Simulation summary

Formula & Case & Functional & Result \\
\hline
the third transition state in the aqueous cleavage of the Si-H bond of Si(SiH3)F2-H (a cluster model of silicon) by OH⁻ with N(CH3)4⁺ & 3 further explicit waters, etchant at 1 mol/L, its parts already together, associative path; at this point: 2 H transfers & ωB97M-V/SMD//B3LYP-D4 & IAO partial charge of the central Si 1.62 e; IAO charge q(H) of the leaving atom -0.51 e \\
third intermediate in the aqueous cleavage of the Si-Sb bond of SiF3-SbH2 (a cluster model of antimony-doped silicon) by OH⁻ & 3 further explicit waters, etchant at 1 mol/L, associative path; at this point: with the bond broken and a new group on the center & ωB97M-V/SMD//B3LYP-D4 & IAO partial charge of the central Si 2.06 e; IAO charge q(Sb) of the leaving atom -0.56 e; Wiberg bond index of the newly formed Si–O bond 1.01 \\
third transition state for Si–N bond cleavage by aqueous HF₂⁻ in the silicon nitride cluster model SiF₃-N(SiH₃)₂ & no further explicit waters, etchant at 1 mol/L, associative path; at this point: Si-N breaks & ωB97M-V/SMD//B3LYP-D4 & IAO partial charge of the central Si 2.08 e; IAO charge q(N) of the leaving atom -1.19 e \\
the third transition state in the aqueous cleavage of the Si-Si bond of Si(OH)F-Si on an edge of a ten-atom cage cut from silicon and capped with H, as on a (100) face (a cluster model of silicon) by OH⁻ with N(CH3)4⁺ & 3 further explicit waters, etchant at 1 mol/L, its parts already together, associative path; at this point: H transfer & ωB97M-V/SMD//B3LYP-D4 & IAO partial charge of the central Si 1.57 e; IAO charge q(Si) of the leaving atom -0.21 e \\
third transition state in the aqueous cleavage of the Si-H bond of SiH(OH)2-H by OH⁻ & 3 further explicit waters, etchant at 1 mol/L, associative path; at this point: H transfer & ωB97M-V/SMD//B3LYP-D4 & IAO partial charge of the central Si 1.64 e; IAO charge q(H) of the leaving atom -0.42 e \\
second transition state (TS2) on the pathway in which HF₂⁻ attacks SiH₂(GeH₃)-GeH₃ (a cluster representing SiGe) in water and breaks its Si–Ge bond & 1 further explicit water, etchant at 1 mol/L, associative path; at this point: Si-Ge breaks and 2 H transfers & ωB97M-V/SMD//B3LYP-D4 & IAO partial charge of the central Si 0.94 e; IAO charge q(Ge) of the leaving atom -0.10 e \\